Computed values

Task: estimate the DFT-PBEsol result for V/Cu(111) (single adatom) (remark: the same calculation in r2SCAN+rVV10 missed its lab check on barriers).
Answer: hopping diffusion barrier in the easiest direction 0.020 eV

Task: estimate the DFT-PBEsol result for Hf/Al(110) (single adatom) (remark: the same calculation in r2SCAN+rVV10 missed its lab check on barriers; the adatom is metastable, as it's lower once it enters or rearranges the surface; it may sink or react before it hops).
Answer: hopping diffusion barrier in the easiest direction 2.084 eV

Task: estimate the r²SCAN+rVV10 result for Mn/Pt(100) (single adatom) (remark: this method missed its lab check on barriers).
Answer: hopping diffusion barrier in the easiest direction 0.901 eV and barrier for exchange with a surface atom 0.762 eV

Task: estimate the DFT-PBEsol result for Y_1 on monolayer WSe2 (remark: the same calculation in r2SCAN+rVV10 missed its lab check on barriers; a closer site of lower spin may have been missed; assumes that the spin changes freely along the path).
Answer: hopping diffusion barrier in the easiest direction 0.602 eV